DFT results

Crystal	Case	Theory	Remark	Si 2p binding energy minus its average over interior sites of the 4H-SiC without the defect [eV]
nitrided SiO2 on 4H-SiC(11-20)	Si atom (bonded to 1 N at 1.78 Å and 3 C at 1.86 to 1.91 Å; 4.7 Å from the defect's centre; 2.2 Å into the 4H-SiC from the interface) at interstitial H (charge -1; 6.8 Å into the 4H-SiC from the interface) in a stack	r2SCAN ΔSCF on HSE06 geometries	atoms' shifts narrowly missed their lab check; one small model of the interface; the frozen core made Si's shifts 12% too large in test molecules	0.00